Relaxed structures from a DFT study of B on Al's site next to C on N's site in AlN (P63mc)

They can include metastable forms, forms that only their symmetry keeps from distorting, and reference structures, such as a clean host or a free molecule. Many lattices were held, and may come from another functional. Learned potentials proposed many of the starting structures, and made any amorphous part.

A supercell with the defect (35 Al, 1 B, 1 C and 35 N atoms, charge +2, net moment 1 μB), relaxed in r2SCAN:
72
Lattice="-7.7678 -2.6908 -4.9789 7.7678 2.6908 -4.9789 4.6607 -8.0725 4.9789" pbc="T T T"
N -1.55 -0.911 -8.09
N 1.551 -0.887 -8.089
Al 0.013 -1.759 -7.455
N 1.627 -4.459 -5.555
N 4.676 -4.447 -5.556
N -3.118 -1.789 -5.633
N 0.017 -1.75 -5.569
N 3.175 -1.615 -5.597
N 4.546 0.743 -5.604
N -1.526 -4.498 -5.394
B 4.368 -0.729 -5.337
Al 1.572 -6.272 -4.956
Al 4.636 -6.288 -4.987
Al -3.177 -3.549 -5.044
Al 0.109 -3.527 -5.025
Al 3.159 -3.521 -4.975
Al -1.567 -0.889 -4.987
Al 1.538 -0.821 -4.984
Al 6.173 1.74 -5
Al 6.161 -3.613 -4.804
C 5.508 -1.391 -4.536
Al -1.542 -4.496 -3.196
N 4.871 -1.023 -3.153
N -4.639 -6.251 -3.076
N -1.548 -6.318 -3.116
N 1.543 -6.27 -3.061
N 4.639 -6.283 -3.094
N 7.771 -6.293 -3.112
N -3.123 -3.583 -3.146
N 0.027 -3.57 -3.114
N 3.11 -3.587 -3.087
N -1.562 -0.913 -3.077
N 1.575 -0.896 -3.094
N 6.241 -3.649 -2.934
N 7.83 -0.894 -2.941
Al -3.097 -7.167 -2.483
Al -0.001 -7.172 -2.475
Al 3.092 -7.182 -2.499
Al 6.199 -7.162 -2.515
Al -4.668 -4.458 -2.54
Al 1.539 -4.482 -2.472
Al 4.63 -4.518 -2.462
Al 7.82 -4.533 -2.467
Al -3.122 -1.81 -2.546
Al 0.001 -1.8 -2.494
Al 3.125 -1.814 -2.545
Al 9.391 -1.805 -2.462
Al 4.693 0.887 -2.549
Al 6.34 -1.869 -2.358
N 3.094 -1.785 -0.65
N -1.573 -9.859 -0.603
N 3.066 -7.176 -0.594
N -0.065 -7.11 -0.564
N 6.17 -7.133 -0.609
N 1.462 -4.459 -0.557
N 4.604 -4.498 -0.582
N 7.808 -4.517 -0.579
N 10.853 -4.525 -0.59
N -0.036 -1.828 -0.591
Al 6.209 -3.71 -0.052
Al -0.026 -8.952 -0.029
Al 1.527 -6.266 0.016
Al 4.611 -6.284 0.011
Al 7.724 -6.296 0.002
Al 3.073 -3.574 -0.001
Al 1.529 -0.886 -0.03
Al -0.023 -3.533 0.168
N 1.563 -6.277 1.912
N 4.654 -6.275 1.912
N 7.783 -6.299 1.895
Al 3.108 -7.186 2.492
Al 6.211 -7.173 2.486

A supercell with the defect (35 Al, 1 B, 1 C and 35 N atoms, charge +2, net moment 1 μB), relaxed in HSE06:
72
Lattice="-7.7678 -2.6908 -4.9789 7.7678 2.6908 -4.9789 4.6607 -8.0725 4.9789" pbc="T T T"
N -1.55 -0.912 -8.091
N 1.551 -0.887 -8.09
Al 0.013 -1.759 -7.455
N 1.629 -4.459 -5.554
N 4.677 -4.446 -5.556
N -3.118 -1.79 -5.634
N 0.017 -1.75 -5.569
N 3.177 -1.611 -5.597
N 4.544 0.74 -5.604
N -1.525 -4.499 -5.391
B 4.364 -0.726 -5.337
Al 1.572 -6.272 -4.956
Al 4.635 -6.288 -4.988
Al -3.177 -3.549 -5.044
Al 0.111 -3.526 -5.025
Al 3.161 -3.519 -4.976
Al -1.568 -0.89 -4.987
Al 1.538 -0.819 -4.986
Al 6.173 1.738 -5.001
Al 6.16 -3.613 -4.801
C 5.496 -1.383 -4.522
Al -1.541 -4.497 -3.195
N 4.88 -1.028 -3.161
N -4.638 -6.251 -3.075
N -1.547 -6.318 -3.115
N 1.543 -6.269 -3.06
N 4.639 -6.283 -3.095
N 7.772 -6.293 -3.113
N -3.122 -3.584 -3.147
N 0.027 -3.571 -3.113
N 3.11 -3.586 -3.087
N -1.562 -0.914 -3.077
N 1.576 -0.896 -3.094
N 6.242 -3.649 -2.932
N 7.831 -0.896 -2.939
Al 4.693 0.886 -2.551
Al -3.096 -7.167 -2.483
Al 0 -7.172 -2.475
Al 3.092 -7.183 -2.499
Al 6.199 -7.161 -2.516
Al -4.668 -4.457 -2.541
Al 1.539 -4.481 -2.472
Al 4.63 -4.518 -2.462
Al 7.821 -4.534 -2.467
Al -3.122 -1.81 -2.547
Al 0.002 -1.8 -2.494
Al 3.127 -1.814 -2.546
Al 9.393 -1.805 -2.462
Al 6.344 -1.871 -2.351
N 3.095 -1.784 -0.652
N -1.574 -9.859 -0.604
N 3.065 -7.177 -0.594
N -0.066 -7.108 -0.564
N 6.169 -7.132 -0.61
N 1.46 -4.458 -0.556
N 4.603 -4.497 -0.581
N 7.809 -4.517 -0.579
N 10.852 -4.526 -0.59
N -0.036 -1.83 -0.591
Al 6.21 -3.712 -0.051
Al -0.026 -8.952 -0.031
Al 1.527 -6.265 0.015
Al 4.609 -6.284 0.011
Al 7.723 -6.296 0.001
Al 3.073 -3.573 -0.001
Al 1.529 -0.886 -0.031
Al -0.024 -3.533 0.172
N 1.564 -6.277 1.912
N 4.654 -6.275 1.912
N 7.783 -6.3 1.895
Al 3.108 -7.187 2.492
Al 6.211 -7.173 2.486

A supercell with the defect (35 Al, 1 B, 1 C and 35 N atoms, charge +2, net moment 1 μB), relaxed in PBEsol:
72
Lattice="-7.7678 -2.6908 -4.9789 7.7678 2.6908 -4.9789 4.6607 -8.0725 4.9789" pbc="T T T"
N -1.551 -0.914 -8.092
N 1.551 -0.887 -8.09
Al 0.012 -1.76 -7.458
N 1.63 -4.459 -5.554
N 4.677 -4.446 -5.557
N -3.119 -1.791 -5.637
N 0.016 -1.749 -5.569
N 3.178 -1.614 -5.592
N 4.549 0.739 -5.599
N -1.527 -4.498 -5.386
B 4.372 -0.731 -5.342
Al 1.573 -6.269 -4.955
Al 4.635 -6.285 -4.99
Al -3.176 -3.55 -5.038
Al 0.11 -3.527 -5.024
Al 3.162 -3.515 -4.978
Al -1.569 -0.891 -4.988
Al 1.538 -0.819 -4.987
Al 6.171 1.737 -5.004
Al 6.158 -3.59 -4.806
C 5.51 -1.394 -4.533
Al -1.539 -4.499 -3.174
N 4.887 -1.033 -3.183
N -4.638 -6.25 -3.075
N -1.546 -6.323 -3.112
N 1.544 -6.269 -3.059
N 4.638 -6.284 -3.096
N 7.773 -6.294 -3.114
N -3.123 -3.584 -3.137
N 0.03 -3.569 -3.11
N 3.111 -3.586 -3.087
N -1.561 -0.914 -3.076
N 1.578 -0.895 -3.095
N 6.241 -3.649 -2.928
N 7.829 -0.896 -2.936
Al 3.13 -1.811 -2.551
Al 4.693 0.881 -2.555
Al -3.097 -7.169 -2.483
Al 0.002 -7.175 -2.473
Al 3.092 -7.185 -2.501
Al 6.199 -7.161 -2.518
Al -4.67 -4.459 -2.537
Al 1.542 -4.48 -2.47
Al 4.63 -4.519 -2.464
Al 7.823 -4.534 -2.469
Al -3.121 -1.809 -2.543
Al 0.004 -1.798 -2.494
Al 9.393 -1.806 -2.464
Al 6.347 -1.873 -2.341
N 3.095 -1.783 -0.655
N -1.574 -9.859 -0.603
N 3.064 -7.178 -0.595
N -0.068 -7.106 -0.563
N 6.17 -7.13 -0.612
N 1.456 -4.457 -0.554
N 4.598 -4.497 -0.581
N 7.812 -4.515 -0.579
N 10.852 -4.526 -0.59
N -0.036 -1.83 -0.592
Al 6.208 -3.712 -0.051
Al -0.027 -8.949 -0.032
Al 1.526 -6.265 0.013
Al 4.608 -6.284 0.01
Al 7.725 -6.295 0.001
Al 3.068 -3.571 -0.002
Al 1.528 -0.888 -0.032
Al -0.045 -3.543 0.166
N 1.565 -6.276 1.91
N 4.654 -6.276 1.912
N 7.785 -6.301 1.896
Al 3.108 -7.186 2.491
Al 6.211 -7.173 2.485

A supercell with the defect (35 Al, 1 B, 1 C and 35 N atoms, charge +2, net moment 1 μB), relaxed in RPBE:
72
Lattice="-7.7678 -2.6908 -4.9789 7.7678 2.6908 -4.9789 4.6607 -8.0725 4.9789" pbc="T T T"
N -1.55 -0.913 -8.092
N 1.551 -0.887 -8.09
Al 0.012 -1.76 -7.458
N 1.628 -4.459 -5.553
N 4.677 -4.444 -5.557
N -3.119 -1.791 -5.637
N 0.016 -1.75 -5.568
N 3.178 -1.617 -5.591
N 4.551 0.741 -5.598
N -1.528 -4.497 -5.393
B 4.376 -0.733 -5.342
Al 1.573 -6.269 -4.956
Al 4.635 -6.283 -4.99
Al -3.175 -3.55 -5.037
Al 0.107 -3.528 -5.022
Al 3.161 -3.515 -4.978
Al -1.569 -0.892 -4.988
Al 1.539 -0.82 -4.987
Al 6.171 1.739 -5.004
Al 6.16 -3.589 -4.809
C 5.525 -1.403 -4.554
Al -1.541 -4.498 -3.162
N 4.882 -1.03 -3.184
N -4.639 -6.25 -3.075
N -1.547 -6.321 -3.106
N 1.544 -6.269 -3.059
N 4.639 -6.283 -3.096
N 7.773 -6.293 -3.114
N -3.123 -3.584 -3.133
N 0.028 -3.57 -3.103
N 3.11 -3.587 -3.087
N -1.561 -0.914 -3.077
N 1.578 -0.895 -3.094
N 6.241 -3.648 -2.931
N 7.829 -0.896 -2.939
Al 3.131 -1.811 -2.552
Al 4.694 0.88 -2.557
Al -3.099 -7.169 -2.482
Al 0.003 -7.175 -2.473
Al 3.093 -7.185 -2.501
Al 6.199 -7.161 -2.518
Al -4.671 -4.46 -2.536
Al 1.542 -4.482 -2.469
Al 4.63 -4.518 -2.464
Al 7.822 -4.533 -2.469
Al -3.121 -1.807 -2.542
Al 0.004 -1.797 -2.493
Al 9.391 -1.806 -2.463
Al 6.344 -1.871 -2.347
N 3.095 -1.783 -0.655
N -1.575 -9.859 -0.603
N 3.064 -7.178 -0.595
N -0.068 -7.105 -0.564
N 6.17 -7.13 -0.612
N 1.455 -4.458 -0.556
N 4.599 -4.496 -0.58
N 7.81 -4.514 -0.577
N 10.852 -4.525 -0.59
N -0.037 -1.831 -0.593
Al -0.026 -8.949 -0.033
Al 1.526 -6.265 0.014
Al 4.608 -6.284 0.01
Al 7.725 -6.295 0.001
Al 6.207 -3.708 -0.049
Al 3.067 -3.571 -0.002
Al 1.528 -0.889 -0.033
Al -0.044 -3.545 0.163
N 1.564 -6.276 1.911
N 4.654 -6.275 1.912
N 7.785 -6.301 1.896
Al 3.108 -7.186 2.491
Al 6.211 -7.173 2.486
